First-principles data

Task: estimate the GFN1-xTB (tight binding) result for Mo<sub>4</sub>S<sub>3</sub>Se<sub>4</sub>Te in Cm ([010] axis strained by +1.6%, remaining dimensions unchanged).
Answer: electron effective mass 0.78 m₀

Task: estimate the PBE result for PbWO<sub>5</sub> in Pc (remark: doubtful: the gap is so narrow that the bands may be inverted).
Answer: electron effective mass 0.53 m₀

Q: What does PBEsol+D3 give for AlN in P6<sub>3</sub>/mmc?
A: The electron effective mass is 0.44 m₀.

Task: estimate the LAK result for PbCaHf<sub>2</sub>O<sub>6</sub> in P4/mmm (3 GPa).
Answer: electron effective mass 0.64 m₀

Q: What does r2SCAN give for cubic CaSnO<sub>3</sub>?
A: The electron effective mass is 0.23 m₀.

Task: estimate the PBE result for Mg<sub>2</sub>TiSiO<sub>6</sub> in R3.
Answer: electron effective mass 2.05 m₀

Q: What does PW91 give for fluorite CaF<sub>2</sub> ((001) plane strained biaxially by +1%)?
A: The electron effective mass is 0.55 m₀.

Task: estimate the PBEsol result for Cs<sub>6</sub>O<sub>2</sub>BrI in P4/mmm.
Answer: electron effective mass 0.32 m₀

Task: estimate the WC result for La<sub>2</sub>BiAlO<sub>6</sub> in R-3.
Answer: electron effective mass 0.87 m₀

Task: estimate the rev-vdW-DF2 result for GaAlO<sub>3</sub> in Cm (-1.5% [001] uniaxial strain).
Answer: electron effective mass 0.32 m₀

Experimentally, Si3N4 (amorphous) has an electron mass of 0.5 m_e (film, approximate value).
Task: estimate the r2SCAN result for β-Si<sub>3</sub>N<sub>4</sub> in P6<sub>3</sub>/m (+2.4% [1-100] uniaxial strain) (remark: doubtful).
Answer: electron effective mass 0.47 m₀

Task: estimate the revPBE result for InAlN2 in P3m1.
Answer: electron effective mass 0.14 m₀

Task: estimate the r2SCAN result for Ga<sub>3</sub>AsP<sub>2</sub>O<sub>12</sub> in C2 (biaxially strained by +1.6% in the (001) plane, cell otherwise fixed).
Answer: electron effective mass 0.58 m₀

Q: What does r²SCAN+rVV10 give for ZnSnO<sub>2</sub> in P4mm?
A: The electron effective mass is 0.52 m₀.

Task: estimate the PBE result for MgZn<sub>4</sub>O<sub>5</sub> in R3m ((0001) plane strained biaxially by +1.5%).
Answer: electron effective mass 0.17 m₀

Q: What does LDA give for CsRbLiInCl6 in F-43m, No. 216?
A: The electron effective mass is 0.47 m₀.

Q: What does PBEsol give for SnSiO<sub>4</sub> in P2<sub>1</sub>?
A: The electron effective mass is 0.65 m₀.

Task: estimate the PBE result for SrHfTa2O8 in Cm (-0.75% biaxial strain in the (001) plane).
Answer: electron effective mass 0.98 m₀

Q: What does GFN1-xTB (tight binding) give for Si<sub>2</sub>C<sub>3</sub> in I-4m2 (+1.2% [001] uniaxial strain)?
A: The electron effective mass is 0.54 m₀.

Q: What does r2SCAN give for Sc<sub>2</sub>InAl<sub>2</sub>N<sub>5</sub> in C2/c?
A: The electron effective mass is 0.48 m₀.

Q: What does PBEsol give for PbSrPt<sub>2</sub>O<sub>6</sub> in P-6m2?
A: The electron effective mass is 0.73 m₀.

Q: What does RPBE give for Cs<sub>2</sub>TaNbO<sub>6</sub> in P4/mmm?
A: The electron effective mass is 0.41 m₀.

Q: What does PBE give for CdZn4O5 in R3m (remark: doubtful: the gap is so narrow that the bands may be inverted)?
A: The electron effective mass is 0.08 m₀.

Q: What does BLYP+D3 give for MgZn<sub>3</sub>O<sub>4</sub> in Pmm2 ((001) plane strained biaxially by +1.5%)?
A: The electron effective mass is 0.22 m₀.